Calculated properties

Crystal  Space group  Functional  Remark  Pugh ratio (K/G)  Speed of sound (longitudinal) [km/s]  Transverse speed of sound [km/s]  Debye sound velocity vD [km/s]  θ_Debye [K]  Glass limit of κ_lat [W/m-K]
MnGaCr4S8  #216  r²SCAN  metallic, and in good metals electrons carry most of the heat  2.16  5.97  3.20  3.57  404  1.0
Pd4CuInP  #123  r²SCAN  metallic, and in good metals electrons carry most of the heat  3.53  4.76  2.16  2.44  293  0.82
Mg2CdZnO4  I-42m  r²SCAN  -  3.34  6.10  2.82  3.18  405  1.2
In2S3  #44  r2SCAN+rVV10  -  2.09  3.41  1.84  2.06  207  0.45